Computed values

Crystal	Space group	Case	Functional	Remark	Result
interstitial O near the interface of Hf0.5Zr0.5O2/SiO2 on Si(001)	-	0.1 Å into the Si from interface 4, the lower (001) face of Si against SiO2, bonded to 2 Si at charge 0, bonded to 2 Si at charge -2	HISS	one site in one model; the defect moves or rebonds away from this site; not converged with the cell's size; its depth differs with its charge; the same calculation in HSE06 missed its lab check	Hubbard U of the defect level, U_eff, with q = -1 as the middle charge state -0.29 eV
a Si dangling bond (backed by three N) near the interface of Si3N4 on the polar faces of Al0.25Ga0.75N	-	1.0 Å into the amorphous Si3N4 from interface 2, the N face, (000-1), of Al0.25Ga0.75N against Si3N4, total charge 0, reaction: Si• + HF → Si-F + H	HSE06	one path at one site in one model; not checked against measurements	ΔE(∞), reactants and products each at infinite separation -0.64 eV
reaction SiOC(CH3)(CHC(CH3)(O))* → acac* + Si* on Sc/Si-terminated ScSi(010) (axes c < a < b)	-	acac: acetylacetonate	optB88-vdW//rev-vdW-DF2	the same calculation in rev-vdW-DF2 missed its lab check	E_a from the adsorbed reactant 0.19 eV
Pt(111), with a quarter layer of O in fcc hollows (2×2)	-	C atom (in C5H4N; bonded to N and C, and to O of the surface) of reacted pyridine (split into C5H4N (on O and Pt) and H (on Pt)), coverage 0.94 per nm²	RPBE ΔSCF on r2SCAN+rVV10 geometries	its lab check passed, but had no case like this; other products may be lower	E_B(C 1s) (E_F = 0, calibrated to one experimental line) 286.22 eV
bilayer of H-WSTe (S-W-Te from the bottom) on H-WSTe (Te-W-S from the bottom) in AbA CbC stacking	-	sites lettered from the bottom, anions in capitals	HSE06 on r2SCAN+rVV10 geometries	not checked against measurements	VBM at Γ relative to the vacuum level above -3.879 eV; fraction of the VBM probability density in layer 1 from the bottom 50 %; fraction of the VBM probability density in layer 2 from the bottom 50 %; E_C − E_vac,top at 0.56 of the Γ→K path -2.937 eV; layer-resolved CBM weight (layer 1, numbered bottom to top) 50 %; layer-resolved CBM weight (layer 2, numbered bottom to top) 50 %
interstitial H in amorphous In-Ti oxide (In:Ti = 5:1)	-	155-atom sample no. 2	HSE06 + transition-state theory with r2SCAN prefactors	a learned potential made the glass; the activation energy is too high, to judge by measurements on In-Ga-Zn oxides	log10 diffusion coefficient (cm²/s) of the defect with charge +1 at T = 100 °C -20.6; log10 diffusion coefficient (cm²/s) of the defect with charge +1 at T = 200 °C -16.4; log10 diffusion coefficient (cm²/s) of the defect with charge +1 at T = 300 °C -13.5; log10 diffusion coefficient (cm²/s) of the defect with charge +1 at T = 400 °C -11.5
gaseous Sc(tBu)Cl2	-	name: (tert-butyl)dichloroscandium	PBE0-D3(BJ)//ωB97X-D3(BJ)	not checked against measurements	vertical ionization energy 8.25 eV; IP_ad (cation rearranges during geometry optimization) 7.47 eV; vertical EA 0.74 eV; adiabatic electron affinity (EA_a) 1.19 eV; VDE (anion) 1.58 eV
Ge	Fd-3m	ordered substitutional alloy with As occupying 1/16 of the Ge sites, neutral Ge15As cell of symmetry F-43m	PBEsol	-	mean lattice parameter ⟨a⟩ (host-cell basis) 5.701 Å